| formula | theory | remark | result |
|---|---|---|---|
| hexagonal chromium aluminum carbide (0001)/cubic zinc sulfide (111)A stack | r2SCAN+rVV10 with HSE06 band edges | this method failed a lab check: a barrier's change between two metals on one substrate | n-type barrier height 0.763 eV; p-type barrier height 2.64 eV |
| Fm-3m Pd(110) on Ia-3 La2O3(110), fit 2 | r2SCAN+rVV10 with HSE06 band edges | this method failed a lab check: a barrier's change between two metals on one substrate | n-type barrier height 2.34 eV; p-type barrier height 2.57 eV |
| α-Al(100)/cubic rubidium selenide (111) stack, fit 2 | r2SCAN+rVV10 with HSE06 band edges | this method failed a lab check: a barrier's change between two metals on one substrate | n-type barrier height 2.21 eV; p-type barrier height 0.416 eV |
| zinc/zinc telluride (001) contact | r2SCAN with HSE06 band edges | this method failed a lab check: a barrier's change between two contacts on one III–V crystal; this method failed a lab check: a barrier's change between two nitrides or other such compounds on Si or Ge | n-type barrier height 0.971 eV; p-type barrier height 0.988 eV |
| 4H-SiC/amorphous P<sub>0.9</sub>Al<sub>0.1</sub>O<sub>2.4</sub> interface | r2SCAN with hybrid band edges | a learned potential made the glass; this method failed a lab check: barrier for electrons | conduction band offset (CBO, P<sub>0.9</sub>Al<sub>0.1</sub>O<sub>2.4</sub> relative to 4H-SiC) 4.95 eV |
| iridium(111) on top of ilmenite-type zinc metatitanate (10−14) | r2SCAN+rVV10 with HSE06 band edges | - | n-type barrier height 1.79 eV |
| Cu(001) on LiCl(001) (rock salt structure) | r2SCAN+rVV10 with HSE06 band edges | - | n-type barrier height 3.70 eV |
| niobium diboride/AlGaAs<sub>2</sub>(001) contact | r2SCAN with HSE06 band edges | this method failed a lab check: a barrier's change between two contacts on one III–V crystal; this method failed a lab check: a barrier's change between two nitrides or other such compounds on Si or Ge | n-type barrier height 0.776 eV; p-type barrier height 0.963 eV |